First-principles data

According to optB88-vdW, ordered NiGe0.5Si0.5(100) in Pmn21, #31 (film thickness 6.8 Å) has a work function φ of 4.59 eV.
At the DFT-r2SCAN level, Ni incorporated on the Au sublattice in LaAuO2 in R-3m, #166 (dopant: Ni, 25%) shows a net μ_spin per cell of 1 μ_B and a largest local magnetic moment (spin contribution) of 0.898 μ_B.